Calculated properties

DFT (r2SCAN) run on O vacancy in low-density a-InGaZnO4 (density 4.75 g/cm³), 168-atom sample no. 4 (remark: a learned potential made the glass; not checked against measurements; corrected for the glass's own relaxation) finished: minimax barrier for long-range diffusion starting at the lowest-energy site, charge state +2 = 1.37 eV